According to LDA, NaCaAs [#216] has a formation energy of -0.90 eV per atom.

At the HSE level, CaMgTi₄O₁₀ [#38] shows a formation energy of -3.12 eV per atom.

At the GGA-PBEsol level, Nb4ZrC4 [I4/m] (on the lattice of Hf4ZrC4) shows a density of states within about 0.2 eV of the Fermi level of 0.464 states/eV per atom.

According to GGA-PBEsol, Sn₃Si₄Ge₇ [#160] (R3m order with 43% unlike pairs) has an energy relative to the R3m order with 29% unlike pairs of -0.051 meV/atom.

At the GGA-PBEsol level, B2 MnPd [Pm-3m] (+1.2% biaxial strain in the (001) plane) (remark: not the ground state) shows a magnetic moment of 2.20 μB per atom.

At the GGA-PBEsol level, K₂Sn₄SeS₇ [#1] (+1% biaxial strain in the (010) plane) shows a hole mass (harmonic mean over directions) of 2.289 m_e, an energy relative to the unstrained cell of 0.537 meV/atom and a mean in-plane stress, positive in tension of 0.440 GPa.

According to HSE06+D3(BJ), TiSOCl₆ [#2] (at 2 GPa) has a theoretical smallest direct gap of 3.605 eV.

At the GFN1-xTB (tight binding) level, Pb₃CdSeTe₃ [#8] (at 4 GPa) shows a volume of 27.3 Å³ per atom.